otherwise H-terminated Si(110), band of the Ge-Si stretch of SiH bonded to two Cl and Ge (one mode per cell) at the reacting site after the step SiH2Cl2(g) → SiHCl2* + H* (at two bonded surface atoms (bare Ge and bare Ge)), in-plane cell area of 1.3 nm² by r2SCAN+rVV10 (remark: the product may have lower forms) → mean length of the stretching bonds 2.399 Å, Cartesian force constant between the bond's two atoms (along the bond) 7.9 eV/Å², share of the named motion in the band 67 %
clean (0001) surface of ruthenium, band of the N-C stretch of CH2 bonded to N and Ru (mixed with the N-C stretch of CH3 bonded to N; one mode per cell) at the reacting site after the step NMe2* → MeN=CH2* + H* (earlier: NMe2 is adsorbed alone), in-plane cell area of 1.0 nm² by GGA-PBEsol (remark: the product may have lower forms) → mean length of the stretching bonds 1.439 Å